Simulation summary

rev-vdW-DF2 run on the reaction AlF2I* → AlFI* + F* on Al/Rh-terminated RhAl(110) finished: stretched Al-F bond length in the TS geometry (bond breaking) = 2.99 Å, TS imaginary mode frequency with a frozen slab (absolute value) = 83 cm^-1, net Bader charge of the adsorbate at the transition state = -0.56 e, ΔE_ZPE‡ for the forward reaction = -0.02 eV